First-principles data

GGA-PBEsol predicts that tetragonal Ti$_{2}$SiSb$_{3}$ [P$\bar{4}$m2, tetragonal] has a density of states within about 0.4 eV of the Fermi energy of 0.395 states/eV per atom.

r²SCAN gives Ba7SrGe4As8 [P1] a volume of 31.3 Å³ per atom.

HSE gives a (10$\bar{1}$0)-oriented film of Y$_{3}$PSe$_{2}$ (approx. thickness: 14 Å, orientation: {211} (parent cubic basis), substitution: Sc for outermost Y) a density of states within about 0.2 eV of the Fermi energy of 0.322 states/eV per atom.

r²SCAN predicts that a (100)-oriented film of GaPt$_{2}$Sc$_{2}$ (thickness ≈ 8 Å, indices referred to the ordered cell) has a work function Φ of 4.22 eV.

LDA gives Sb on the Te site (next to 2 Cd and 2 Zn) in orthorhombic Zn$_{2}$Cd$_{3}$SeTe$_{4}$ [F222, orthorhombic] (on 1 of 12 sublattice sites) (remark: doubtful: it includes the strain energy of another functional's geometry) an energy of substitution of 1.49 eV.

PET-OMat-S (machine-learned potential) gives the tetragonal AlCo$_{2}$Mo(1 1 0) surface [P4/mmm, tetragonal] (9.5 Å thick) an E$_{surf}$ of 2.55 J m⁻².

LDA gives Se on the Br site in tetragonal Y$_{2}$O$_{2}$BrI [P4mm, tetragonal] (on 1 of 4 sublattice sites) (remark: doubtful: it includes the strain energy of another functional's geometry) an energy of substitution of 2.81 eV.

r2SCAN+SOC gives the rhombohedral SnPdSe$_{2}$(11$\bar{2}$0) surface [R$\bar{3}$m, rhombohedral] (3.9 Å thick) an E$_{surf}$ of 0.29 J m⁻².

r2SCAN+SOC predicts that the monoclinic TcRb$_{2}$Cl$_{2}$I$_{4}$(1 1 0) surface [C2/m, monoclinic] (12.2 Å thick) has a density of states within about 0.2 eV of the Fermi energy of 1.212 states/eV per atom.

GGA-PBEsol predicts that monoclinic Al$_{4}$Ga$_{4}$N$_{5}$As$_{3}$ [Cm, monoclinic] has a density of states within about 0.4 eV of the Fermi energy of 0.082 states/eV per atom.

revTPSS predicts that orthorhombic Pt$_{2}$LaMgCa [F222, orthorhombic] has a density of states within about 0.4 eV of the Fermi energy of 0.544 states/eV per atom.

MACE-MPA-0 (machine-learned potential) predicts that monoclinic Sc$_{5}$SiS$_{5}$ [C2/m, monoclinic] has a shear modulus (VRH average) of 52.19 GPa, a Hill Young's modulus E$_{H}$ of 126.1 GPa, a Poisson's ratio from the Hill-averaged bulk and shear moduli of 0.208, a polycrystalline longitudinal sound velocity of 6.690 km/s, a polycrystalline transverse sound velocity of 4.061 km/s and a Θ$_{D}$ (elastic) of 494.6 K.